Relaxed structures from a DFT study of Rh on Si's site at the perfect 60° dislocation in Si (Fd-3m)

They can include metastable forms and reference structures, such as a clean host or a free molecule. Learned potentials proposed many of the starting structures, and made any amorphous part.

The defect in the dipole's cell (RhSi575, net moment 1 μB), relaxed in r2SCAN:
576
Lattice="18.2425 -18.9558 -1.0481 21.6862 18.9558 0.6063 0 0 15.3992" pbc="T T T"
Si 17.63 -2.762 -0.058
Si 23.816 -0.417 -0.149
Si 25.94 0.443 -0.127
Si 19.809 -16.199 -0.002
Si 15.418 -15.433 0.031
Si 22.097 -15.399 0.016
Si 15.48 -3.6 0.006
Si 22.107 -3.566 -0.026
Si 24.314 -2.745 0.002
Si 15.613 -13.085 0.116
Si 22.268 -13.03 0.066
Si 17.824 -12.255 0.077
Si 24.544 -12.266 0.111
Si 17.88 -9.895 0.098
Si 24.594 -9.869 0.11
Si 20.093 -9.088 0.078
Si 13.496 -6.839 0.138
Si 20.046 -6.725 0.05
Si 26.849 -6.638 0.131
Si 15.638 -5.954 0.083
Si 22.258 -5.928 0.054
Si 11.299 -3.184 0.139
Si 13.529 -9.158 0.164
Si 26.851 -9.067 0.172
Si 29.1 -5.741 0.195
Si 29.107 -3.279 0.156
Si 11.33 -9.894 0.327
Si 10.895 -0.934 0.329
Si 31.547 -2.627 0.36
Si 9.127 -6.154 0.468
Si 38.79 -0.425 0.504
Si 32.248 -0.324 0.472
Si 34.507 0.395 0.52
Si 6.913 -6.801 0.587
Si 9.144 -3.866 0.579
Si 4.992 -2.745 0.749
Si 34.861 2.743 0.67
Si 30.753 3.817 0.869
Si 33.004 6.755 0.863
Si 5.434 -0.409 0.964
Si 7.71 0.311 1.036
Si 1.14 0.413 0.965
Si 30.79 6.106 0.972
Si 8.398 2.621 1.133
Si 28.599 9.845 1.114
Si 26.474 6.717 1.25
Si 28.607 3.104 1.313
Si 10.845 3.291 1.346
Si 10.842 5.745 1.3
Si 13.089 9.063 1.321
Si 26.419 9.061 1.256
Si 24.306 13.065 1.338
Si 29.069 0.853 1.35
Si 17.681 5.911 1.439
Si 24.3 5.93 1.397
Si 13.097 6.636 1.366
Si 19.893 6.708 1.436
Si 19.84 9.072 1.402
Si 15.346 9.861 1.378
Si 22.051 9.878 1.374
Si 22.099 12.237 1.392
Si 15.393 12.257 1.375
Si 17.667 13.02 1.413
Si 24.46 15.418 1.412
Si 15.63 2.725 1.503
Si 17.84 3.546 1.524
Si 24.449 3.586 1.518
Si 17.833 15.389 1.459
Si 20.118 16.187 1.47
Si 22.306 2.742 1.56
Si 13.979 -0.458 1.677
Si 20.535 -0.416 1.743
Si 16.119 0.388 1.67
Si 27.154 -0.311 1.827
Si 22.709 0.401 1.759
Si 16.481 -16.233 1.938
Si 18.728 -15.4 1.927
Si 18.758 -3.57 1.884
Si 14.379 -2.809 1.925
Si 20.942 -2.763 1.878
Si 18.915 -13.04 1.991
Si 21.157 -12.239 1.991
Si 21.213 -9.872 2.003
Si 16.79 -9.099 2.03
Si 23.452 -9.082 2.025
Si 16.736 -6.746 2.009
Si 23.417 -6.703 1.991
Si 18.921 -5.93 1.968
Si 25.652 -5.888 2.033
Si 12.366 -3.909 2.043
Si 25.54 -3.506 1.959
Si 27.781 -2.618 2.024
Si 14.567 -12.263 2.055
Si 14.606 -9.927 2.085
Si 27.974 -9.917 2.116
Si 30.231 -6.613 2.143
Si 12.435 -6.191 2.115
Si 32.523 -5.88 2.249
Si 10.234 -9.166 2.291
Si 32.647 -3.494 2.287
Si 34.992 -2.76 2.346
Si 31.222 0.691 2.323
Si 10.23 -6.866 2.356
Si 35.508 -0.429 2.439
Si 5.869 -5.971 2.534
Si 8.128 -2.955 2.539
Si 37.77 0.38 2.451
Si 5.941 -3.642 2.637
Si 31.746 2.94 2.735
Si 33.945 3.615 2.652
Si 10.849 -0.898 2.775
Si 34.048 5.944 2.758
Si 2.185 -0.395 2.891
Si 4.474 0.408 2.931
Si 29.712 6.823 2.949
Si 8.57 -0.672 2.954
Si 4.942 2.746 2.99
Si 29.696 9.125 3.017
Si 7.293 3.468 3.059
Si 7.416 5.86 3.093
Si 27.548 6.038 3.209
Si 9.707 6.601 3.2
Si 11.963 9.907 3.226
Si 25.326 9.898 3.18
Si 25.355 12.234 3.232
Si 12.156 2.626 3.328
Si 27.629 3.719 3.338
Si 14.29 5.878 3.313
Si 23.197 6.729 3.319
Si 16.486 9.071 3.313
Si 23.143 9.08 3.289
Si 18.725 9.858 3.327
Si 18.776 12.227 3.335
Si 21.016 13.029 3.327
Si 14.407 3.495 3.395
Si 21.013 5.914 3.366
Si 16.526 6.69 3.352
Si 21.19 15.39 3.385
Si 23.433 16.222 3.363
Si 12.694 0.305 3.505
Si 18.996 2.747 3.477
Si 25.547 2.794 3.457
Si 21.177 3.556 3.464
Si 17.224 -0.424 3.64
Si 19.386 0.4 3.639
Si 23.907 -0.396 3.713
Si 26.065 0.482 3.738
Si 19.795 -16.195 3.849
Si 22.108 -3.557 3.825
Si 17.638 -2.767 3.8
Si 15.458 -15.433 3.888
Si 22.085 -15.394 3.864
Si 22.261 -13.029 3.916
Si 17.832 -12.253 3.928
Si 17.884 -9.892 3.949
Si 20.096 -9.086 3.928
Si 20.048 -6.721 3.898
Si 15.641 -5.957 3.939
Si 22.261 -5.924 3.903
Si 15.491 -3.602 3.852
Si 11.225 -2.999 3.853
Si 24.322 -2.742 3.854
Si 15.622 -13.078 3.961
Si 24.538 -12.267 3.959
Si 24.588 -9.874 3.959
Si 13.542 -9.183 4.044
Si 26.846 -9.076 4.022
Si 13.512 -6.872 4.043
Si 26.839 -6.651 3.98
Si 29.091 -5.763 4.043
Si 29.082 -3.315 3.999
Si 11.336 -9.905 4.183
Si 31.513 -2.649 4.198
Si 32.095 -0.322 4.245
Si 9.139 -6.096 4.309
Si 34.423 0.403 4.336
Si 6.925 -6.755 4.431
Si 9.139 -3.797 4.405
Si 38.804 -0.429 4.364
Si 34.921 2.732 4.542
Si 5.018 -2.748 4.61
Si 30.8 3.785 4.74
Si 33.012 6.742 4.72
Si 1.13 0.416 4.813
Si 30.799 6.083 4.836
Si 5.533 -0.422 4.851
Si 7.879 0.289 4.971
Si 8.43 2.627 4.992
Si 28.602 9.893 4.964
Si 26.423 6.864 5.094
Si 26.396 9.172 5.104
Si 10.858 3.3 5.203
Si 10.848 5.75 5.154
Si 24.299 5.947 5.243
Si 13.1 6.638 5.217
Si 13.09 9.064 5.172
Si 15.348 9.859 5.23
Si 22.055 9.877 5.224
Si 22.102 12.238 5.242
Si 15.396 12.251 5.228
Si 24.315 13.055 5.184
Si 28.721 2.968 5.272
Si 17.682 5.909 5.292
Si 19.896 6.705 5.289
Si 19.843 9.071 5.253
Si 17.67 13.015 5.264
Si 17.838 15.382 5.312
Si 24.477 15.412 5.265
Si 20.119 16.185 5.32
Si 15.627 2.728 5.358
Si 22.303 2.755 5.407
Si 17.847 3.542 5.388
Si 24.445 3.595 5.366
Si 13.85 -0.499 5.502
Si 16.018 0.379 5.509
Si 20.549 -0.414 5.577
Si 22.709 0.411 5.58
Si 18.764 -3.57 5.739
Si 20.946 -2.76 5.73
Si 27.24 -0.323 5.713
Si 16.483 -16.233 5.81
Si 18.73 -15.404 5.792
Si 18.913 -13.043 5.848
Si 21.155 -12.242 5.846
Si 23.414 -6.705 5.843
Si 18.93 -5.929 5.82
Si 12.297 -3.735 5.808
Si 25.541 -3.508 5.811
Si 14.384 -2.808 5.765
Si 14.589 -12.275 5.912
Si 14.628 -9.949 5.946
Si 21.21 -9.873 5.857
Si 16.799 -9.095 5.882
Si 23.451 -9.085 5.877
Si 16.747 -6.74 5.861
Si 12.39 -6.06 5.932
Si 25.65 -5.891 5.885
Si 27.788 -2.64 5.876
Si 27.974 -9.915 5.967
Si 30.231 -6.613 5.995
Si 10.243 -9.141 6.13
Si 32.522 -5.876 6.096
Si 32.644 -3.488 6.13
Si 10.225 -6.838 6.196
Si 34.989 -2.759 6.19
Si 31.371 0.651 6.235
Si 35.469 -0.423 6.258
Si 37.751 0.382 6.288
Si 5.885 -5.951 6.393
Si 8.19 -2.947 6.414
Si 29.09 0.888 6.399
Si 5.985 -3.622 6.503
Si 34.003 3.624 6.514
Si 31.822 2.938 6.599
Si 34.069 5.951 6.615
Si 2.167 -0.398 6.723
Si 4.436 0.416 6.742
Si 4.939 2.749 6.83
Si 29.714 6.857 6.786
Si 8.772 -0.722 6.912
Si 7.292 3.48 6.898
Si 7.414 5.867 6.939
Si 29.703 9.156 6.857
Si 27.507 6.188 7.014
Si 9.706 6.606 7.05
Si 27.575 3.908 7.05
Si 23.148 9.089 7.144
Si 11.963 9.907 7.078
Si 25.325 9.93 7.058
Si 25.363 12.261 7.098
Si 12.156 2.596 7.185
Si 14.399 3.486 7.247
Si 14.287 5.872 7.165
Si 21.025 5.918 7.222
Si 16.523 6.687 7.203
Si 23.207 6.734 7.174
Si 16.485 9.067 7.164
Si 18.724 9.856 7.177
Si 18.775 12.225 7.186
Si 21.015 13.026 7.177
Si 21.185 15.386 7.234
Si 23.424 16.216 7.204
Si 19.03 2.754 7.34
Si 25.578 2.803 7.287
Si 21.225 3.562 7.341
Si 12.757 0.282 7.43
Si 17.231 -0.413 7.46
Si 23.829 -0.396 7.544
Si 19.41 0.405 7.477
Si 25.965 0.451 7.542
Si 17.635 -2.757 7.646
Si 19.809 -16.202 7.704
Si 22.097 -15.402 7.718
Si 15.484 -3.593 7.709
Si 22.111 -3.556 7.677
Si 24.32 -2.733 7.701
Si 15.447 -15.436 7.766
Si 15.62 -13.086 7.828
Si 22.267 -13.033 7.768
Si 17.829 -12.253 7.784
Si 24.543 -12.269 7.812
Si 17.882 -9.893 7.804
Si 24.592 -9.873 7.812
Si 20.095 -9.085 7.782
Si 13.503 -6.83 7.838
Si 20.048 -6.721 7.753
Si 26.844 -6.645 7.831
Si 15.645 -5.947 7.785
Si 22.261 -5.922 7.755
Si 11.303 -3.175 7.84
Si 13.541 -9.148 7.865
Si 26.849 -9.072 7.873
Si 29.097 -5.754 7.896
Si 29.099 -3.3 7.853
Si 11.342 -9.876 8.027
Si 10.896 -0.927 8.03
Si 31.539 -2.638 8.052
Si 9.133 -6.137 8.172
Si 38.791 -0.426 8.214
Si 32.22 -0.33 8.155
Si 34.492 0.393 8.217
Si 6.917 -6.772 8.289
Si 9.148 -3.852 8.281
Si 4.993 -2.746 8.448
Si 34.904 2.73 8.43
Si 30.817 3.847 8.549
Si 33.021 6.773 8.562
Si 5.434 -0.41 8.663
Si 7.71 0.311 8.735
Si 1.142 0.408 8.67
Si 30.806 6.136 8.675
Si 29.042 0.948 8.846
Si 8.396 2.621 8.832
Si 28.602 9.881 8.818
Si 28.65 3.207 8.946
Si 10.842 3.292 9.045
Si 10.841 5.746 9
Si 26.431 6.862 8.973
Si 13.089 9.063 9.022
Si 26.398 9.169 8.976
Si 24.307 13.064 9.042
Si 17.684 5.913 9.141
Si 24.312 5.947 9.102
Si 13.096 6.636 9.066
Si 19.896 6.71 9.138
Si 19.842 9.073 9.103
Si 15.347 9.861 9.079
Si 22.053 9.879 9.075
Si 22.1 12.238 9.092
Si 15.394 12.255 9.077
Si 17.669 13.019 9.114
Si 24.461 15.416 9.113
Si 15.631 2.728 9.204
Si 17.842 3.548 9.229
Si 17.834 15.387 9.163
Si 20.12 16.187 9.172
Si 22.395 2.768 9.29
Si 24.57 3.607 9.252
Si 13.981 -0.453 9.379
Si 20.566 -0.399 9.449
Si 16.12 0.391 9.373
Si 27.204 -0.27 9.484
Si 22.75 0.422 9.47
Si 18.739 -15.4 9.64
Si 18.767 -3.561 9.587
Si 14.383 -2.803 9.627
Si 20.954 -2.749 9.582
Si 16.497 -16.237 9.665
Si 18.92 -13.039 9.696
Si 21.161 -12.236 9.694
Si 21.218 -9.866 9.706
Si 16.786 -9.1 9.734
Si 23.457 -9.074 9.726
Si 16.738 -6.745 9.711
Si 23.425 -6.692 9.692
Si 18.924 -5.924 9.671
Si 25.659 -5.872 9.733
Si 12.371 -3.9 9.744
Si 25.556 -3.483 9.658
Si 27.797 -2.59 9.716
Si 14.554 -12.269 9.759
Si 14.6 -9.932 9.789
Si 27.974 -9.916 9.818
Si 30.23 -6.611 9.847
Si 12.444 -6.18 9.816
Si 32.522 -5.878 9.95
Si 10.25 -9.141 9.989
Si 32.642 -3.491 9.986
Si 34.988 -2.76 10.047
Si 31.156 0.72 9.961
Si 10.241 -6.846 10.059
Si 35.483 -0.427 10.144
Si 5.868 -5.963 10.242
Si 8.128 -2.951 10.242
Si 37.756 0.38 10.155
Si 5.941 -3.636 10.341
Si 33.882 3.607 10.371
Si 10.848 -0.896 10.476
Si 31.656 2.947 10.479
Si 34.031 5.931 10.462
Si 2.189 -0.399 10.595
Si 4.477 0.406 10.633
Si 29.741 6.887 10.648
Si 8.569 -0.669 10.656
Si 4.946 2.744 10.691
Si 29.716 9.176 10.716
Si 7.295 3.467 10.759
Si 7.417 5.859 10.794
Si 27.558 6.178 10.879
Si 9.707 6.602 10.902
Si 11.963 9.908 10.929
Si 25.318 9.923 10.92
Si 12.153 2.626 11.026
Si 27.871 3.917 10.996
Si 14.289 5.878 11.012
Si 23.2 6.73 11.026
Si 16.486 9.071 11.014
Si 23.142 9.083 10.993
Si 18.725 9.858 11.028
Si 18.777 12.227 11.036
Si 25.351 12.252 10.954
Si 21.017 13.028 11.028
Si 14.402 3.495 11.092
Si 21.017 5.917 11.069
Si 16.525 6.691 11.052
Si 21.192 15.389 11.086
Si 23.436 16.218 11.066
Si 12.692 0.306 11.205
Si 19.009 2.747 11.172
Si 25.774 2.887 11.235
Si 21.195 3.559 11.161
Si 17.228 -0.426 11.339
Si 19.394 0.4 11.338
Si 23.983 -0.342 11.42
Si 26.168 0.563 11.425
Si 22.135 -3.527 11.526
Si 17.634 -2.772 11.501
Si 19.809 -16.196 11.554
Si 15.431 -15.432 11.593
Si 22.094 -15.393 11.567
Si 22.267 -13.026 11.617
Si 17.83 -12.25 11.628
Si 17.887 -9.888 11.649
Si 20.101 -9.076 11.628
Si 20.06 -6.708 11.599
Si 15.627 -5.973 11.64
Si 22.276 -5.901 11.603
Si 15.486 -3.612 11.552
Si 11.224 -2.998 11.554
Si 24.357 -2.699 11.556
Si 15.616 -13.078 11.661
Si 24.542 -12.262 11.659
Si 24.593 -9.868 11.659
Si 13.504 -9.22 11.744
Si 26.849 -9.067 11.722
Si 13.496 -6.9 11.743
Si 26.844 -6.639 11.68
Si 29.091 -5.748 11.745
Si 29.092 -3.291 11.694
Si 11.29 -9.968 11.878
Si 31.508 -2.634 11.892
Si 32.017 -0.29 11.92
Si 9.139 -6.095 12.012
Si 34.371 0.411 12.03
Si 6.924 -6.754 12.137
Si 9.138 -3.797 12.108
Si 38.8 -0.431 12.062
Si 5.017 -2.748 12.315
Si 34.879 2.74 12.25
Si 30.313 3.604 12.38
Si 32.925 6.659 12.411
Si 1.129 0.417 12.512
Si 30.701 5.93 12.511
Si 5.536 -0.422 12.554
Si 7.88 0.289 12.673
Si 8.431 2.627 12.693
Si 28.604 9.895 12.67
Rh 28.269 2.423 12.774
Si 26.447 6.836 12.831
Si 26.406 9.151 12.825
Si 10.858 3.299 12.903
Si 10.848 5.75 12.854
Si 24.307 5.949 12.948
Si 13.1 6.638 12.917
Si 13.09 9.064 12.872
Si 15.347 9.861 12.93
Si 22.053 9.877 12.926
Si 22.101 12.237 12.944
Si 15.395 12.254 12.928
Si 24.313 13.058 12.903
Si 15.62 2.724 13.049
Si 17.679 5.907 12.99
Si 19.892 6.706 12.989
Si 19.841 9.071 12.954
Si 17.669 13.015 12.963
Si 17.835 15.381 13.011
Si 24.476 15.414 12.975
Si 20.118 16.184 13.02
Si 22.33 2.759 13.092
Si 17.838 3.54 13.074
Si 24.479 3.599 13.067
Si 13.847 -0.506 13.199
Si 16.014 0.375 13.205
Si 20.566 -0.409 13.271
Si 22.732 0.417 13.276
Si 18.767 -3.57 13.437
Si 20.951 -2.757 13.428
Si 16.482 -16.231 13.498
Si 18.731 -15.4 13.485
Si 18.916 -13.039 13.544
Si 21.16 -12.234 13.543
Si 23.432 -6.681 13.542
Si 18.929 -5.929 13.518
Si 12.291 -3.747 13.506
Si 25.578 -3.453 13.514
Si 14.378 -2.817 13.463
Si 27.298 -0.177 13.454
Si 14.569 -12.279 13.605
Si 14.616 -9.954 13.643
Si 21.219 -9.863 13.554
Si 16.79 -9.098 13.579
Si 23.461 -9.069 13.575
Si 16.745 -6.744 13.559
Si 12.38 -6.076 13.631
Si 25.673 -5.853 13.585
Si 27.837 -2.55 13.574
Si 27.975 -9.912 13.666
Si 30.231 -6.606 13.694
Si 10.225 -9.171 13.827
Si 32.52 -5.867 13.794
Si 32.64 -3.475 13.827
Si 10.216 -6.863 13.893
Si 34.987 -2.755 13.887
Si 35.451 -0.417 13.943
Si 37.74 0.385 13.979
Si 31.391 0.669 13.965
Si 5.885 -5.957 14.098
Si 8.188 -2.949 14.116
Si 5.985 -3.627 14.207
Si 31.633 2.984 14.22
Si 33.869 3.637 14.173
Si 34.043 5.949 14.305
Si 2.167 -0.395 14.422
Si 4.437 0.418 14.441
Si 29.16 0.929 14.378
Si 4.945 2.75 14.531
Si 29.697 6.802 14.467
Si 8.771 -0.726 14.614
Si 7.296 3.482 14.599
Si 7.417 5.869 14.638
Si 29.69 9.11 14.551
Si 27.656 3.62 14.657
Si 27.554 5.96 14.674
Si 9.708 6.608 14.749
Si 23.147 9.085 14.844
Si 11.964 9.912 14.777
Si 25.334 9.904 14.773
Si 25.368 12.243 14.808
Si 12.155 2.593 14.884
Si 14.398 3.483 14.944
Si 14.285 5.869 14.864
Si 21.021 5.915 14.919
Si 16.521 6.686 14.901
Si 23.204 6.733 14.874
Si 16.483 9.066 14.863
Si 18.721 9.856 14.877
Si 18.773 12.224 14.886
Si 21.012 13.025 14.877
Si 21.184 15.385 14.933
Si 23.421 16.222 14.907
Si 19.01 2.748 15.02
Si 25.548 2.783 15.01
Si 21.197 3.555 15.008
Si 12.756 0.277 15.127
Si 17.226 -0.419 15.152
Si 19.404 0.4 15.165
